We ran r2SCAN on KMgSb (P6_3/mmc) and found that its computed E_gap is 1.5 eV. When BiGaO3 (Pcca) (-0.75% biaxial strain in the (010) plane) is calculated with r2SCAN, the lowest q = 0 optical phonon frequency ν_opt (minus sign if imaginary) is 22.26 1/cm, the direction-averaged optical dielectric constant is 4.796 and the polarization-averaged long-wavelength refractive index is 2.190. When TaMoCSe2 (P3m1) is calculated with HSE06+D3(BJ), the bulk modulus is 97 GPa. When Ge3Se2S (P-1) is calculated with rVV10 (remark: doubtful: it relaxed to a cell whose proportions differ from the given one's by over 8%), the Voigt–Reuss–Hill shear modulus is 18.06 GPa, the isotropic Young's modulus in the Voigt–Reuss–Hill (VRH) scheme is 45.28 GPa, the largest normal-mode wavenumber at the simulation cell's Brillouin-zone center is 280.8 1/cm, the mixing enthalpy with respect to R-3m GeSe and R-3m GeS is 1.065 meV per atom and the ν (Hill average) is 0.253. We ran r2SCAN on Ta6Cd3Ag (Amm2) and found that its average DOS within approximately ±0.4 eV of the Fermi level is 0.507 states/eV per atom. We ran AM05 on WCo3Al2 (P4/mmm) ((001) biaxial strain, ε = +0.75%) and found that its cell volume per atom is 12 Å^3/atom. We ran PBEsol on MoZn2Al (P4/mmm) and found that its average DOS within approximately ±0.2 eV of the Fermi level is 0.653 states/eV per atom, its Fermi-surface average of v_F is 3.355 10⁵ m/s, its Voigt–Reuss–Hill shear modulus is 73.09 GPa, its isotropic Young's modulus in the Voigt–Reuss–Hill (VRH) scheme is 189.0 GPa, its C11 is 203.5 GPa and its C12 is 132.0 GPa. We ran LDA on ScZrRuCu (Imm2) and found that its average DOS within approximately ±0.4 eV of the Fermi level is 0.699 states/eV per atom. We ran BLYP on Ta3W5 (Pmm2) (remark: doubtful: it includes the strain energy of another functional's geometry) and found that its formation energy per atom is 0.1 eV/atom. When Pb5C2Ge3 (R3m) (at a pressure of 4 GPa) is calculated with HSE12s, the cell volume per atom is 24 Å^3/atom. We ran HSE06 on Mg3WN3 (Cmcm) and found that its formation energy per atom is -0.6 eV/atom. We ran HSE12 on Pt2Pd2Hg (Immm) and found that its cell volume per atom is 16 Å^3/atom. We ran r2SCAN on Ti4Co3Cu (Pmmm) (remark: doubtful) and found that its average DOS within approximately ±0.2 eV of the Fermi level is 0.600 states/eV per atom, its spin polarisation of the electronic states near the Fermi level is 44.22 % and its maximum local spin moment is 1.466 μ_B. When Sb3Se2 (I4/mmm) is calculated with SCAN+rVV10, the formation energy per atom is 0.2 eV/atom. When VMoS2Se2 (P-6m2) is calculated with rVV10, the C13 is 16.40 GPa, the C33 is 50.11 GPa, the C44 is 11.70 GPa, the maximum local spin moment is 0.766 μ_B and the ν (Hill average) is 0.257. When SrO2 (Immm) (fixed CaO2 cell) is calculated with DD-RSH-CAM, the computed E_gap is 6.6 eV.